formula, symmetry, functional, energy of formation [eV/atom]
Cs₃Ca₂Cl₇, "I4/mmm, #139", r2SCAN+rVV10, -2.63
InGaBi₂, "I4̄2d, #122", r2SCAN+rVV10, -0.01